wurtzite BP, +6.75% shear strain between [1-100] and [11-20] / HSE06 / calculated band gap: 0.9 eV; vs experiment: unstrained BP (zincblende, F-43m): band gap = 2.1 eV (300 K)
Ag1 Au1 Pd1 Sn2 in #156 / HSE06 / formation energy: -0.2 eV per atom
WVSe4 in Cmm2 / r2SCAN+rVV10 / crystallographic density D_x: 7.389 g/cm^3 / average nearest-neighbour interatomic distance: 2.495 Å / unit-cell parameter a: 3.326 Å / lattice parameter b: 12.96 Å / lattice parameter c: 5.744 Å / mean V-site bond distance (CN = 6): 2.491 Å
Al1 C4 Cs2 Ga1 O12 in #2, -1% uniaxial strain along [100] / PBEsol / median ħω of optical transitions: 12.02 eV / ΔE vs. the undeformed cell: 0.594 meV/atom / axial stress under uniaxial loading (tensile positive): -1.229 GPa
VPd4Au3 in Fmmm, -3% biaxial strain in the (001) plane, other dimensions held / PBEsol / net magnetic moment μ: 0.0 μB/atom
Cd1 Sn1 Te4 Zn2 in #82, +1.5% biaxial strain in the (001) plane / PBEsol / calculated band gap: 0.2 eV
F4 La2 Sr1 Te2 in #139, +2% uniaxial strain along [001] / HSE06 / calculated E_g^dir: 1.373 eV
Be1 Cd1 Hg1 Se3 in #8 / PBEsol / formation energy: -0.5 eV per atom
Sb2 Sr2 Zn1 in #36 / PBEsol / unit-cell parameter a: 4.629 Å / lattice parameter b: 17.28 Å / lattice parameter c: 7.790 Å / crystallographic density D_x: 5.160 g/cm^3 / average nearest-neighbour interatomic distance: 2.960 Å
Nb1 S5 Ta1 in #6 / r2SCAN / crystallographic density D_x: 4.183 g/cm^3 / average nearest-neighbour interatomic distance: 2.382 Å / unit-cell parameter a: 4.896 Å / lattice parameter b: 4.747 Å / lattice parameter c: 7.807 Å / ∠(a, c) of the conventional cell: 108.2 deg
Ag3 La2 Sr1 Zn3 in #189 / r2SCAN / near-Fermi-level density of states (DOS, window half-width ≈ 0.2 eV): 0.745 states/eV per atom
Fe1 O4 Zn3 in #38, spins up-up-down / r2SCAN / near-Fermi-level density of states (DOS, window half-width ≈ 0.4 eV): 0.170 states/eV per atom / spin polarization near the Fermi level: -20.14 % / maximum atom-resolved spin moment: 3.648 μ_B / ΔE vs. the FM-start solution: 7.318 meV per Fe atom
Cu7 Pt2 in #162 / PBEsol / softest optical mode frequency at q = 0 (negative if unstable): 83.38 cm^-1
F2 Ge2 O1 in #137 / WC / directional harmonic mean hole mass ⟨1/m_h*⟩⁻¹: 0.859 mₑ
CaMgZn2Se4 in Imm2 / r2SCAN / conduction-band effective mass: 0.19 mₑ
C₃H₃N₇O₃ in #2, -0.8% biaxial strain in the (100) plane / HSE06+D3 / longest H bond length in the first coordination shell: 1.090 Å / lattice strain perpendicular to the (100) planes: 0.398 %